Calculated properties

Formula & Symmetry & System & Functional & Remark & Result & experimental value \\
\hline
LaAu & Cmcm, orthorhombic & under an applied pressure of 0.5 GPa & DFT-PBEsol & - & lowest optical phonon at the zone centre (negative if imaginary) 60.02 cm⁻¹ & - \\
wurtzite SiGe & - & - & rev-vdW-DF2 & - & lowest optical phonon at the zone centre (negative if imaginary) 69.63 cm⁻¹ & - \\
Cd$_6$Se$_3$TeS$_2$ & P2, monoclinic & - & Stillinger-Weber (force field) & - & lowest optical phonon at the zone centre (negative if imaginary) 36.24 cm⁻¹ & - \\
wurtzite AlAs & P63mc & - & DFT-PBEsol & - & lowest optical phonon at the zone centre (negative if imaginary) 67.08 cm⁻¹; mean electronic relative permittivity 9.543 & AlAs (F-43m): electronic permittivity 8.16 (300 K) \\
Ru$_4$GeSi$_3$ & R3, rhombohedral & - & DFT-PBEsol & - & lowest optical phonon at the zone centre (negative if imaginary) 149.1 cm⁻¹ & - \\
InAl2Sb3 & P3m1 & - & DFT-r2SCAN & - & lowest optical phonon at the zone centre (negative if imaginary) 38.35 cm⁻¹ & - \\
Sr$_2$Ag$_2$AsSb & P$\bar{6}$m2, hexagonal & - & PET-MAD-S 1.6 (machine-learned potential) & - & lowest optical phonon at the zone centre (negative if imaginary) 40.00 cm⁻¹ & - \\
double perovskite Ba$_2$ZnMoO$_6$ & - & - & DFT-PBE & - & lowest optical phonon at the zone centre (negative if imaginary) 98.50 cm⁻¹ & - \\
Ge$_2$SSe & Pmn2$_1$, orthorhombic & - & optB88-vdW & - & lowest optical phonon at the zone centre (negative if imaginary) 28.22 cm⁻¹ & - \\
CsICl$_2$ & R$\bar{3}$m, rhombohedral & - & RPBE & doubtful: it relaxed to a cell whose proportions differ from the given one's by over 8% & lowest optical phonon at the zone centre (negative if imaginary) 16.95 cm⁻¹; mean electronic relative permittivity 2.668; long-wavelength refractive index (mean over directions) 1.633; birefringence (extraordinary less ordinary index) 0.400 & refractive index 1.611 (at 589 nm, in the basal plane) \\
B2 CoGa & Pm$\bar{3}$m, cubic & uniaxial strain ε = +1.6% along [111] & PET-MAD-S 1.6 (machine-learned potential) & - & lowest optical phonon at the zone centre (negative if imaginary) 223.3 cm⁻¹ & - \\
Cd$_4$Te$_3$Se & P$\bar{4}$3m, cubic & -1.5% (111) biaxial strain & DFT (LDA) & - & lowest optical phonon at the zone centre (negative if imaginary) 31.32 cm⁻¹ & - \\
WTaAl$_{10}$ & P312, trigonal & - & EAM (force field) & - & lowest optical phonon at the zone centre (negative if imaginary) 36.03 cm⁻¹ & - \\
Nb$_3$Mo$_2$N$_5$ & C2/m, monoclinic & - & PET-OMat-S (machine-learned potential) & - & lowest optical phonon at the zone centre (negative if imaginary) -153.2 cm⁻¹ & - \\
Cd$_2$ZnTe$_3$ & Imm2, orthorhombic & uniaxial strain ε = +1.5% along [001] & MACE-MPA-0 (machine-learned potential) & - & lowest optical phonon at the zone centre (negative if imaginary) 35.70 cm⁻¹ & - \\
TiSnGe2O8 & Cmmm & - & DFT-PBEsol & - & lowest optical phonon at the zone centre (negative if imaginary) 125.1 cm⁻¹; mean electronic relative permittivity 5.210; long-wavelength refractive index (mean over directions) 2.283 & - \\
GaSb$_3$SeTe$_5$ & Pm, monoclinic & - & PET-OMat-S+D3(BJ) (machine-learned potential) & - & lowest optical phonon at the zone centre (negative if imaginary) 33.31 cm⁻¹ & - \\
GaVS$_4$ & Cmmm, orthorhombic & - & PET-MAD-S 1.6 (machine-learned potential) & - & lowest optical phonon at the zone centre (negative if imaginary) -127.0 cm⁻¹ & - \\
zircon-type LuVO4 & I41/amd & +4.5% uniaxial strain along [001], other dimensions held & DFT-PBE & - & lowest optical phonon at the zone centre (negative if imaginary) 72.69 cm⁻¹ & - \\
SrAu$_5$ & P6/mmm, hexagonal & uniaxial strain ε = +1.5% along [0001] & DFT-PBE & - & lowest optical phonon at the zone centre (negative if imaginary) 36.26 cm⁻¹ & - \\
β-Sn3N4 & P63/m & - & PET-MAD-S 1.6 (machine-learned potential) & - & lowest optical phonon at the zone centre (negative if imaginary) 42.13 cm⁻¹ & - \\
AlB2-type TiB$_2$ & P6/mmm, hexagonal & under an applied pressure of 8 GPa & CHGNet 0.3.0 (machine-learned potential) & - & lowest optical phonon at the zone centre (negative if imaginary) 247.1 cm⁻¹ & - \\
SbGaAlP$_3$ & Imm2, orthorhombic & - & PET-MAD-S 1.6 (machine-learned potential) & - & lowest optical phonon at the zone centre (negative if imaginary) 21.64 cm⁻¹ & - \\
hcp Cd & - & uniaxial strain ε = +1.5% along [11$\bar{2}$0] & PET-MAD-S 1.6 (machine-learned potential) & - & lowest optical phonon at the zone centre (negative if imaginary) 32.18 cm⁻¹ & - \\
MgZnO$_2$ & Cmmm, orthorhombic & +1.6% (001) biaxial strain & PBE+D3 & - & lowest optical phonon at the zone centre (negative if imaginary) 45.35 cm⁻¹ & - \\
NiRu & P4/mmm, tetragonal & with the lattice vectors of NiFe & DFT-PBE & - & lowest optical phonon at the zone centre (negative if imaginary) 213.0 cm⁻¹ & - \\
NiSi$_2$ & P4/mmm, tetragonal & - & DFT-PBEsol & - & lowest optical phonon at the zone centre (negative if imaginary) 179.0 cm⁻¹ & - \\
AlSb & - & +1% (111) biaxial strain & DFT-PBEsol & - & lowest optical phonon at the zone centre (negative if imaginary) 305.8 cm⁻¹ & - \\
InGa$_2$N$_3$ & I$\bar{4}$m2, tetragonal & - & DFT-r2SCAN & - & lowest optical phonon at the zone centre (negative if imaginary) 126.6 cm⁻¹ & - \\
Li$_2$AuGa & F$\bar{4}$3m, cubic & - & DFT-PBEsol & - & lowest optical phonon at the zone centre (negative if imaginary) 134.9 cm⁻¹ & - \\
cubic Na$_2$S & - & +0.8% (001) biaxial strain & PET-OMat-S (machine-learned potential) & - & lowest optical phonon at the zone centre (negative if imaginary) 176.2 cm⁻¹ & - \\
Cd$_2$STe & P$\bar{4}$m2, tetragonal & +0.5% (110) biaxial strain & DFT (LDA) & - & lowest optical phonon at the zone centre (negative if imaginary) 35.41 cm⁻¹ & - \\